Simulation summary

r²SCAN predicts that N2 Te1 Th2 [P-3m1] has a net spin moment of 0.00 μB per atom.
PBEsol gives Ga1 Rh2 Ti1 [C2/m] a net spin moment of 0.00 μB per atom.
HSE06 gives In1 Li5 O4 [Pmmn] a net spin moment of 0.00 μB per atom.
r²SCAN predicts that Be2 O1 S1 [I-42d] has a net spin moment of 0.00 μB per atom.
HSE06 predicts that ZnSO4 [P212121] has a net spin moment of 0.00 μB per atom.
HSE06+D3 predicts that Mg3 Mo2 Se7 [P312] has a net spin moment of 0.00 μB per atom.
r2SCAN+rVV10 gives Ga(NH3)(NH2)F2 [Aem2] a net spin moment of 0.00 μB per atom.
r2SCAN+rVV10 predicts that F4 Fr1 Pr1 [Pnma] (remark: 4f moments left out) has a net spin moment of 0.00 μB per atom.
r²SCAN predicts that Ir11 La4 [P-3m1] has a net spin moment of 0.00 μB per atom.
r²SCAN gives Bi2 Ca1 Se4 [Imma] a net spin moment of 0.00 μB per atom.
r²SCAN gives VNiB3 [I41/amd] a net spin moment of 0.00 μB per atom.
r²SCAN gives N9 Sc8 Zr1 [I4/mmm] a net spin moment of 0.00 μB per atom.